DFT results

Formula; Case; Method; Remark; Result
a-InGaZnO (In:Ga:Zn = 2:1:3); "Zn atom (bonded to 3 O and 1 H; to 4 O without the defect; 1.74 Å from the defect) at an O vacancy holding two H (charge 0; as two H on metals; the missing O was bonded to 1 In, 1 Ga and 2 Zn; nearest metals Ga at 1.9 Å, Zn at 2.1 Å, Zn at 2.1 Å, In at 2.4 Å and Zn at 3.3 Å)"; DFT-r2SCAN; "such values missed their lab check; a learned potential made the glass"; "nuclear quadrupole coupling constant C_Q of ⁶⁷Zn 20.9 MHz; ηQ 0.41"
amorphous InGaZnO4 (cooled at 270 K/ps); "Zn atom (bonded to 4 O; 2.47 Å from the defect) at an O vacancy holding two H (charge +2; as one H on metal and a hydroxyl; the missing O was bonded to 1 In, 1 Ga and 2 Zn; nearest metals Ga at 1.8 Å, In at 2.1 Å, Zn at 2.4 Å, Zn at 2.5 Å and In at 3.5 Å)"; HSE06 on r²SCAN geometries; "such values missed their lab check; a learned potential made the glass"; nuclear quadrupole coupling constant C_Q of ⁶⁷Zn -21.3 MHz
amorphous In-Ga-Zn oxide (In:Ga:Zn = 5:1:6); "Zn atom (bonded to 4 O; 3.00 Å from the defect) at interstitial H (charge -1; as H on metal; nearest metals Zn at 1.7 Å, In at 2.0 Å, In at 2.6 Å, Zn at 3.0 Å and Ga at 3.1 Å)"; LAK on r²SCAN geometries; "such values missed their lab check; a learned potential made the glass; usually not the lowest form at this charge"; nuclear quadrupole coupling constant C_Q of ⁶⁷Zn -17.4 MHz
amorphous oxide of Ga and Zn in the atomic ratio 1:5; Zn atom (bonded to 4 O at 1.91 to 2.04 Å), defect-free, quenched sample 1; HSE06 on r²SCAN geometries; "such values missed their lab check; a learned potential made the glass"; nuclear quadrupole coupling constant C_Q of ⁶⁷Zn 18.7 MHz
a-InGaZnO (In:Ga:Zn = 2:1:2); Zn atom (bonded to 4 O at 1.92 to 2.05 Å), defect-free, quenched sample 1; LAK on r²SCAN geometries; "such values missed their lab check; a learned potential made the glass"; nuclear quadrupole coupling constant C_Q of ⁶⁷Zn 20.0 MHz
amorphous oxide of In and Zn in the atomic ratio 1:5; "Zn atom (bonded to 4 O; to 5 O without the defect; 2.05 Å from the defect) at an O vacancy (charge +2; the missing O was bonded to 4 Zn; nearest metals Zn at 2.1 Å, Zn at 2.5 Å, Zn at 2.6 Å, Zn at 2.7 Å and Zn at 3.7 Å)"; DFT-r2SCAN; "such values missed their lab check; a learned potential made the glass; includes a lasting rearrangement of the glass"; "nuclear quadrupole coupling constant C_Q of ⁶⁷Zn 15.3 MHz; ηQ 0.81"
amorphous In-Ga-Zn oxide (In:Ga:Zn = 1:3:6); "Zn atom (bonded to 4 O; 2.61 Å from the defect) at an O vacancy holding one H (charge -1; as H on metal; the missing O was bonded to 1 Ga and 2 Zn; nearest metals Ga at 1.5 Å, Zn at 1.7 Å, Zn at 1.8 Å, Zn at 2.7 Å and Ga at 3.3 Å)"; DFT-r2SCAN; "such values missed their lab check; a learned potential made the glass; metals trap two of the electrons, and in HSE06 such forms are almost never as stable as charge +1"; "nuclear quadrupole coupling constant C_Q of ⁶⁷Zn 28.2 MHz; ηQ 0.24"
a-InGaZnO (In:Ga:Zn = 3:1:2); "Zn atom (bonded to 5 O; 3.96 Å from the defect) at interstitial H (charge +1; as a hydroxyl; nearest metals In at 2.6 Å, In at 2.7 Å, In at 2.8 Å, Ga at 2.8 Å and In at 2.9 Å)"; HSE06 on r²SCAN geometries; "such values missed their lab check; a learned potential made the glass"; nuclear quadrupole coupling constant C_Q of ⁶⁷Zn 10.0 MHz
a-InGaZnO (In:Ga:Zn = 1:2:1); "Zn atom (bonded to 5 O; 2.72 Å from the defect) at interstitial H (charge +1; as a hydroxyl; nearest metals Ga at 2.3 Å, Zn at 2.4 Å, Ga at 2.5 Å, Zn at 2.7 Å and Ga at 2.9 Å)"; DFT-r2SCAN; "such values missed their lab check; a learned potential made the glass"; "nuclear quadrupole coupling constant C_Q of ⁶⁷Zn 29.3 MHz; ηQ 0.44"
a-InGaZnO (In:Ga:Zn = 2:1:1); "Zn atom (bonded to 4 O; 2.35 Å from the defect) at interstitial H (charge -1; as H on metal; nearest metals In at 1.7 Å, Zn at 2.3 Å, Ga at 3.0 Å, In at 3.4 Å and In at 3.4 Å)"; HSE06 on r²SCAN geometries; "such values missed their lab check; a learned potential made the glass; usually not the lowest form at this charge"; nuclear quadrupole coupling constant C_Q of ⁶⁷Zn -22.2 MHz
a-InGaZnO (In:Ga:Zn = 2:2:1); Zn atom (bonded to 4 O at 1.85 to 2.13 Å), defect-free, quenched sample 1; HSE06 on r²SCAN geometries; "such values missed their lab check; a learned potential made the glass"; nuclear quadrupole coupling constant C_Q of ⁶⁷Zn 34.8 MHz
a-InGaZnO (In:Ga:Zn = 4:2:3); Zn atom (bonded to 4 O at 1.96 to 1.99 Å), defect-free, quenched sample 2; LAK on r²SCAN geometries; "such values missed their lab check; a learned potential made the glass; the sign means little, as η is near 1"; nuclear quadrupole coupling constant C_Q of ⁶⁷Zn 6.9 MHz
a-InGaZnO (In:Ga:Zn = 1:1:2); "Zn atom (bonded to 5 O; to 4 O without the defect; 2.92 Å from the defect) at interstitial H (charge +1; as a hydroxyl; nearest metals Zn at 2.5 Å, Zn at 2.6 Å, Zn at 2.6 Å, Zn at 2.9 Å and Zn at 3.0 Å)"; HSE06 on r²SCAN geometries; "such values missed their lab check; a learned potential made the glass; includes a lasting rearrangement of the glass"; nuclear quadrupole coupling constant C_Q of ⁶⁷Zn -19.9 MHz
amorphous oxide of Ga and Zn in the atomic ratio 1:1; "Zn atom (bonded to 3 O; to 4 O without the defect; 2.67 Å from the defect) at an O vacancy holding one H (charge +1; as H on metal; the missing O was bonded to 2 Ga and 2 Zn; nearest metals Ga at 1.8 Å, Zn at 2.0 Å, Ga at 2.5 Å, Zn at 2.7 Å and Zn at 2.9 Å)"; LAK on r²SCAN geometries; "such values missed their lab check; a learned potential made the glass"; nuclear quadrupole coupling constant C_Q of ⁶⁷Zn 51.3 MHz
amorphous oxide of In and Zn in the atomic ratio 1:3; Zn atom (bonded to 4 O at 1.94 to 2.08 Å) (the higher in coupling of 2 such), defect-free, quenched sample 4; r²SCAN with semicore states; "such values missed their lab check; a learned potential made the glass"; nuclear quadrupole coupling constant C_Q of ⁶⁷Zn 29.0 MHz
amorphous In-Ga-Zn oxide (In:Ga:Zn = 10:1:1); "Zn atom (bonded to 4 O; to 5 O without the defect; 3.96 Å from the defect) at an O vacancy (charge 0; the missing O was bonded to 2 In and 1 Ga; nearest metals In at 1.7 Å, In at 1.8 Å, Ga at 2.2 Å, In at 3.6 Å and Zn at 3.8 Å)"; LAK on r²SCAN geometries; "such values missed their lab check; a learned potential made the glass; it may ionize in a larger cell"; nuclear quadrupole coupling constant C_Q of ⁶⁷Zn 31.8 MHz